Q: What does r2SCAN meta-GGA give for Cu_Ti in tetragonal BaTiO3 (space group P4mm) (remark: the perfect host is probably unstable at 0 K; this charge state isn't settled)?
A: The Q_Bader(Cu), q = +1 is 1.49 e.

Task: estimate the r2SCAN meta-GGA result for Si on P's site at the P core of the 30° Shockley partial in InP (space group F-43m) (Burgers vector 1/6⟨112⟩, line along ⟨110⟩, glide plane (111), core structure: glide set, with its core atoms paired along the line, one defect per 16.7 Å of line) (remark: not checked against measurements).
Answer: charge transition level ε(0/-1) in the bulk, relative to the VBM 0.08 eV

Task: estimate the PBE0-D3(BJ)//ωB97X-D3(BJ) result for the Ti(CH3CH(CH3)O)3(SiH3) + SiH3OCH(CH3)2 product channel of the gas-phase Ti(CH3CH(CH3)O)4 + Si2H6 reaction (remark: not checked against measurements).
Answer: enthalpy of activation at 298 K (singlet pathway, from separated reactants) 86.8 kJ mol⁻¹

Task: estimate the rev-vdW-DF2 result for the reaction SiH2Cl2* → SiHCl2* + H* on Si-terminated CoSi2(111) precovered with 9.0 Cl per nm² (1.12 nm² cell) (remark: this method missed its lab check on clean surfaces' barriers; the surface itself rearranges; the layer rearranges into a higher form than its reference, and a lower one may exist; may include a further rebuilding of the surface; a lower path may have been missed).
Answer: activation barrier relative to the adsorbed reactant 2.12 eV, Ea,rev (from separately adsorbed products) 1.33 eV and apparent activation barrier, referenced to the gas-phase reactant 1.85 eV

Task: estimate the HSE06 + transition-state theory with r²SCAN prefactors result for interstitial Cl in amorphous In-Ga-Zn oxide (In:Ga:Zn = 1:3:2) (mean over sites) (remark: a learned potential made the glass; not checked against measurements; a lower hop is often missed; one hop doesn't show how mobile it is).
Answer: log10 of the Cl hopping rate in s⁻¹ over the lowest barrier, charge state -1, at 100 °C -5.3, log10 of the Cl hopping rate in s⁻¹ over the lowest barrier, charge state -1, at 250 °C -0.1 and log10 of the Cl hopping rate in s⁻¹ over the lowest barrier, charge state -1, at 400 °C 2.8

Task: estimate the rev-vdW-DF2//r²SCAN+rVV10 result for the etch step (*O)2SiF2 + HF(g) → (*O)SiF3 + *OH (HF breaking the Si-O back bond, with a neighbouring group of the surface as the proton's relay) on α-quartz SiO2(0001) with 9.7 Q2 silanols (OH groups) per nm² (1.44 nm² cell) (remark: r2SCAN+rVV10 missed its lab check on barriers; a higher saddle may lie on the way; the saddle covers only a later part of the step).
Answer: Ea from the adsorbed state 1.18 eV

Q: What does r²SCAN+rVV10 with HSE06 band edges give for As_i in ordered Ga0.5Al0.5Sb (space group P-4m2) (an ordered alloy) (remark: a lower state may be missing; a charge may not be stable)?
A: The 0–0 transition energy for hole capture starting from charge state -1 is 0.55 eV, the Franck–Condon relaxation energy on hole trapping by the -1 charge state is 0.13 eV, the mean energy of the phonons coupled to hole capture by a centre of charge -1 is 22 meV, the lower bound on the Huang–Rhys factor S for hole capture in charge state -1 is 5.7, the classical nonradiative hole-trapping barrier (defect charge -1 before capture) is 0.36 eV and the emission linewidth at 300 K for hole capture by the -1 charge state is 0.20 eV.

Task: estimate the transition-state theory with Eckart tunneling on PW6B95-D3(BJ)//ωB97X-D3(BJ) result for the gas-phase protolysis WCl6 + CH3C(O)OH → W(CH3C(O)O)Cl5 + HCl (remark: the same calculation in ωB97M-V missed its lab check on rates; part of the path wasn't followed, so the barrier may be higher).
Answer: log₁₀ of the rate coefficient in cm³ molecule⁻¹ s⁻¹ at 100 °C in the high-pressure limit -26.4, log₁₀ of the rate coefficient in cm³ molecule⁻¹ s⁻¹ at 200 °C in the high-pressure limit -23.9, log₁₀ of the rate coefficient in cm³ molecule⁻¹ s⁻¹ at 300 °C in the high-pressure limit -22.2 and log₁₀ of the rate coefficient in cm³ molecule⁻¹ s⁻¹ at 400 °C in the high-pressure limit -21.0